First-principles data

Q: What does LAK on r2SCAN geometries give for an In atom (neighbours O at 2.15, 2.15, 2.19, 2.19, 2.23 and 2.24 Å; nearest metal Ga at 2.96 Å; 4.83 Å from the defect) at an O vacancy (charge +1; the missing O was bonded to 1 In, 1 Ga and 1 Zn; nearest metals Ga at 1.7 Å, Zn at 2.1 Å, In at 2.2 Å, Zn at 2.8 Å and Zn at 3.0 Å) in amorphous InGaZnO4 (remark: not checked against measurements; a learned potential made the glass; the isotropic part lacks core polarization; this form is never the stable one in HSE06)?
A: The Fermi contact term for ¹¹⁵In is 30.0 MHz, the ¹¹⁵In A-tensor principal value (smallest by absolute value) is 28.6 MHz, the principal value of A(¹¹⁵In) with the second-largest magnitude is 28.7 MHz and the principal hyperfine parameter A_ii of ¹¹⁵In (largest in magnitude) is 32.7 MHz.